When AuSCl [P-1] is calculated with r²SCAN+rVV10, the conduction-band effective mass is 0.31 m₀.
We ran r2SCAN on Ti2Pt8Ge [#71] and found that its Im ε_inter at ħω = 0.5 eV is 36, its Im ε_inter at ħω = 0.75 eV is 34, its Im ε_inter at ħω = 1 eV is 39, its Im ε_inter at ħω = 1.25 eV is 37, its Im ε_inter at ħω = 1.5 eV is 37 and its Im ε_inter at ħω = 2 eV is 32.
We ran r2SCAN on MnFe2Pt [I4/mmm] and found that its average Mn Bader charge is 0.71 e, its average Fe Bader charge is 0.33 e and its average Pt Bader charge is -1.37 e.
We ran r2SCAN on zinc carbonate [#62] and found that its C44 is 62.1 GPa, its C55 is 47.0 GPa and its C66 is 39.3 GPa.
When Ti4MoBi2 [#140] is calculated with r2SCAN, the Ti 3d projected DOS at the Fermi level (states/eV per Ti atom) is 0.87, the Mo 4d projected DOS at the Fermi level (states/eV per Mo atom) is 0.25, the Bi 6s projected DOS at the Fermi level (states/eV per Bi atom) is 0.009 and the Bi 6p projected DOS at the Fermi level (states/eV per Bi atom) is 0.19.
We ran r²SCAN+U on CrRhO4 [#109] and found that its Im ε_inter at ħω = 0.5 eV is 17, its Im ε_inter at ħω = 0.75 eV is 12, its Im ε_inter at ħω = 1 eV is 14, its Im ε_inter at ħω = 1.25 eV is 12, its Im ε_inter at ħω = 1.5 eV is 6.9 and its Im ε_inter at ħω = 2 eV is 3.8.
When NiCu2Ga8 [C2/m] is calculated with r2SCAN, the ρ × λ (worst axis) is 12.1 ×10⁻¹⁶ Ω m².
We ran r²SCAN+rVV10 on Cs2NbIBr5 [#107] and found that its magnetization is 0.036 T.